Computed values

RhH(CO)$_4$* → Rh(CO)$_4$* + H* on Rh(111) precovered with 6.0 NH/nm², simulation cell of 1.01 nm² in the surface plane | harmonic transition-state theory on RPBE//rev-vdW-DF2 (remark: a bond is so stretched that an adsorbate may be little more than its pieces; the layer rearranges into a higher form than its reference, and a lower one may exist; an adsorbed state may be short-lived; it may split as it lands; may be too fast, as any rise to the separated fragments isn't counted) | log₁₀ of the forward rate constant k$_f$ (s⁻¹) at 200 °C 12.9 | log₁₀ of the forward rate constant k$_f$ (s⁻¹) at 300 °C 12.9 | log₁₀ of the forward rate constant k$_f$ (s⁻¹) at 400 °C 12.8
ZnO(0001) (wurtzite, hydroxylated, 5.6 bridging OH/nm²), Si atom (in C4H13N2Si; bonded to H and 2 N, and to O of the surface) of the adsorbed product of the step O-H* + SiH(NMe2)3 → O-SiH(NMe2)2* + HNMe2, adsorbed at a surface density of 0.92 × 10¹⁴ per cm² | PBEsol ΔSCF on r²SCAN+rVV10 geometries (remark: not checked against measurements; the slab has an unscreened polarization field; the product may have lower forms) | Si 2p3/2 core-level shift relative to Si bonded to H and 3 N in gas-phase SiH(NMe2)3 -1.58 eV